S diffusion along the coincidence interface of Ir(111) with N-terminated wurtzite AlN(000-1), domain-matched at 4:3 surface unit cells, 30° twist, AlN carrying strains of 1% and 1% / GGA-PBEsol (remark: the same calculation in r2SCAN missed its lab check; an idealized interface) / energy of the substitutional S above the most stable state of S there 0.67 eV / energy of the S interstitial or interstitialcy above the most stable state of S there 0.00 eV
S diffusion along the Σ13 (431)[-111] symmetric tilt grain boundary in fcc Cu / r²SCAN (remark: this method missed its lab check) / energy of the substitutional S above the most stable state of S there 0.00 eV / energy of the pair of substitutional S and a vacancy on Cu sites above the most stable state of S there 0.16 eV / energy of the S interstitial or interstitialcy above the most stable state of S there 0.30 eV
S diffusion along the Σ5 (001) twist grain boundary in fcc Rh / GGA-PBEsol (remark: the same calculation in r2SCAN missed its lab check) / energy of the substitutional S above the most stable state of S there 0.00 eV / energy of the pair of substitutional S and a vacancy on Rh sites above the most stable state of S there 0.83 eV / energy of the S interstitial or interstitialcy above the most stable state of S there 0.09 eV
S transport along the Σ11 (113)/[1-10] symmetric tilt grain boundary in face-centred cubic Ir / r²SCAN (remark: this method missed its lab check) / energy of the substitutional S above the most stable state of S there 0.00 eV / energy of the pair of substitutional S and a vacancy on Ir sites above the most stable state of S there 0.50 eV / energy of the S interstitial or interstitialcy above the most stable state of S there 1.41 eV